DFT results

[r2SCAN] hexagonal Ag3As (space group P6_3/mmc), V_As^×, 24-atom simulation cell: mean radial shift ⟨Δr⟩ of the defect's first neighbours (negative if inward) = -0.049 angstrom, maximum displacement of a host atom from its unrelaxed position = 0.065 angstrom
[PBEsol] triclinic Al5As3InP2Sb (space group P1): calculated band-gap energy = 1.19 eV
[r2SCAN] TaVNbWO8 (space group Imm2), (100) surface, 10.0 Å film: work function Φ = 3.97 eV
[LDA] rhombohedral Al3InO6 (space group R3) (remark: doubtful: it includes the strain energy of another functional's geometry): formation energy per atom = -2.96 eV per atom
[r2SCAN] (001) monoclinic GeO4Sn surface (space group P2_1/c), d_slab = 10.2 Å: E_vac − E_VBM = 7.63 eV
[vdW-DF-C09] (110) orthorhombic ScSi4V surface (space group F222), d_slab = 8.4 Å (remark: doubtful: it includes the strain energy of another functional's geometry): surface formation energy = 2.29 J/m2
[PBEsol] hexagonal AlNb2 (space group P6_3/mmc): lattice constant a = 4.633 angstrom, unit-cell edge length c = 5.421 angstrom
[rev-vdW-DF2] Ta6NbC7 (space group Immm), Hf substituting for Ta (site 3 of 3), 16.7% Hf: electronic DOS in a window of about ±0.4 eV centered on the Fermi energy = 0.308 states/eV per atom
[r2SCAN] monoclinic LuNbO4 (space group P2/c), V_O^× (4-fold site), 24-atom simulation cell (remark: doubtful: the result may have an error that comes from the set-up or the analysis): mean radial shift ⟨Δr⟩ of the defect's first neighbours (negative if inward) = -0.036 angstrom
[PBE] trigonal AsGa3Sb2 (space group P3m1), O_i^×, 24-atom supercell under +3% (0001) biaxial strain ({111} of the parent cubic lattice), pure-element chemical potentials (remark: doubtful: it includes the strain energy of another functional's geometry): formation energy = -0.95 eV
[PBE] (001) MnP-type NiSi surface, d_slab = 11.3 Å: electronic DOS in a window of about ±0.2 eV centered on the Fermi energy = 0.407 states/eV per atom
[r2SCAN] MnP, slab model of the (100) surface, approx. thickness 8 Å, As instead of the outermost P (remark: doubtful): work function Φ = 4.70 eV
[PET-OMAD-S (machine-learned potential)] trigonal AlAs2In2Sb (space group P3m1) (remark: without LO-TO splitting): highest phonon wavenumber at q = 0 (without LO–TO splitting) = 340 1/cm
[LDA] SiGe (space group Iba2), (100) surface, 10.2 Å film, hydrogen-capped: E_vac − E_CBM = 4.06 eV
[rVV10] rhombohedral FeMnP2Te6 (space group R3) (remark: doubtful): density of states at the Fermi energy = 0.852 states/eV per atom, spin polarization ratio near the Fermi energy = -24.68 %, largest local magnetic moment (spin contribution) = 2.752 Bohr magnetons
[PBEsol] (111) fluorite-type NiSi2 surface, d_slab = 18.7 Å: electronic DOS in a window of about ±0.2 eV centered on the Fermi energy = 0.309 states/eV per atom
[LDA] rhombohedral Al2InO6Sc (space group R3) (remark: doubtful: it includes the strain energy of another functional's geometry): formation energy per atom = -3.10 eV per atom
[vdW-DF-C09] (001) beta-NOTa surface, d_slab = 10.3 Å: E_vac − E_CBM = 5.05 eV
[r2SCAN+D3(BJ)] monoclinic In2SSe (space group Pm): avg. interlayer spacing = 8.362 angstrom
[PET-OMat-S (machine-learned potential)] tetragonal Ga5Mo2 (space group P4/mbm): lowest q = 0 optical phonon frequency ν_opt (minus sign if imaginary) = 24.71 1/cm
[MS2] tetragonal Br2CsI2KRb2 (space group I-4m2) (remark: doubtful: it includes the strain energy of another functional's geometry): formation energy per atom = -1.79 eV per atom
[PBEsol] hexagonal Fe2SeTe (space group P-6m2): average volume per atom = 16.2 Å3/atom
[TPSS] tetragonal AlGaMn2Sn2 (space group P4mm), Sn_Ga^×, 24-atom simulation cell: electronic DOS in a window of about ±0.4 eV centered on the Fermi energy = 0.573 states/eV per atom, spin polarization ratio near the Fermi energy = -5.01 %, net μ_spin per cell = 20.75 Bohr magnetons, largest local magnetic moment (spin contribution) = 2.824 Bohr magnetons
[PBE] PtSSe, S_Se^× in a sheet, 36-atom cell, μi = μi(pure element) (remark: doubtful: it includes the strain energy of another functional's geometry): formation energy = -0.07 eV